Boltzmann transport at a constant relaxation time (r²SCAN's bands fitted to HSE06's, with spin-orbit coupling) run on cinnabar-type HgSe (space group P3221, #154) finished: thermoelectric power factor (PF) anisotropy ratio, best/worst axis, with electron doping optimized for the best axis (T = 600 K) = 1.4, p-type PF_best/PF_worst at 600 K and the optimal doping for the best axis = 1.7, Fermi surface complexity factor at a hole concentration of 10²¹ cm⁻³ and 600 K = 2.1